At the r2SCAN level, Zr_Al near the a-ZrO₂/a-Al₂O₃ interface (5.0 Å from interface 1 in a-Al₂O₃, coordinated by 5 O) (remark: one site in one model; shallow levels aren't counted) shows an equilibrium charge state over the entire bandgap of amorphous ZrO₂ of 1 e.